Calculated properties

## WMoN2 (space group P3m1)
GGA-PBEsol results
remark: without LO-TO splitting
ω_max(Γ): 737 cm-1

## Sc4InN5 (space group Immm)
GGA-PBEsol results
remark: without LO-TO splitting
ω_max(Γ): 624 cm-1

## C2 Nb4 P1 S1 (space group P-6m2, hexagonal)
PET-OMAD-S (machine-learned potential) results
remark: without LO-TO splitting
ω_max(Γ): 613 cm-1

## Ge2PBr (space group Pmn21)
LDA results
remark: without LO-TO splitting
ω_max(Γ): 371 cm-1

## Al1 As2 In4 Sb3 (space group R3m, rhombohedral)
PET-OMat-S+D3(BJ) (machine-learned potential) results
remark: without LO-TO splitting
ω_max(Γ): 314 cm-1

## C1 Si1 W2 (space group P-6m2, hexagonal)
GGA-PBEsol results
remark: without LO-TO splitting
ω_max(Γ): 622 cm-1

## Ta2NbC3 (space group P-3m1)
SevenNet-0 (machine-learned potential) results
remark: without LO-TO splitting
ω_max(Γ): 580 cm-1

## S2 Se1 Ti3 (space group Cm, monoclinic)
PET-MAD-S 1.6 (machine-learned potential) results
remark: without LO-TO splitting
ω_max(Γ): 356 cm-1

## Al2 Co1 Cu1 Ru2 (space group Cmmm, orthorhombic)
MACE-MPA-0 (machine-learned potential) results
remark: without LO-TO splitting
ω_max(Γ): 329 cm-1

## Ru2 Si1 Zn1 (space group P4/mmm, tetragonal)
PET-OMAD-S (machine-learned potential) results
remark: without LO-TO splitting
ω_max(Γ): 327 cm-1

## Ga1 In1 Li3 (space group R3m, rhombohedral)
PET-OMat-S (machine-learned potential) results
remark: without LO-TO splitting
ω_max(Γ): 366 cm-1

## Co1 Fe1 Ni1 (space group Imm2, orthorhombic)
EAM (force field) results
remark: without LO-TO splitting
ω_max(Γ): 265 cm-1